1. regular As-As bond with added H and OH near the interface of Al2O3 on As-terminated In0.5Ga0.5As(001), top interface Al<sub>2</sub>O<sub>3</sub>/In<sub>0.5</sub>Ga<sub>0.5</sub>As(001) with As termination, no. 1, 1.2 Å on the In<sub>0.5</sub>Ga<sub>0.5</sub>As side: r²SCAN (remark: one site in one model; a metastable level in HSE06; a lower structure may be missing; the same calculation in HSE06 missed its lab check) transition level above valence band of In0.5Ga0.5As (-1/-2) 0.14 eV
2. clean CaO(100) slab, reaction Ca(HCOO)2* + 2 H* (on O) → Ca vacancy holding 2 H + Ca(HCOO)2(g) at a top Ca atom (originally bonded to 5 O), cell area 1.37 nm²: HSE06-D3(BJ)//r2SCAN+rVV10 (remark: not checked against measurements; a state may be metastable) desorption energy of the etch product 4.41 eV